First-principles data

| Formula | Space group | Theory | Shear modulus [GPa] | Young's modulus [GPa] | Poisson ratio | Density [g/cm³] | Hydrostatic bulk modulus [GPa] | Universal anisotropy index |
|---|---|---|---|---|---|---|---|---|
| SrAgZnF6 | C2/c | DFT-r2SCAN | 19.6 | 53.2 | 0.36 | 4.51 | 60.8 | 1.7 |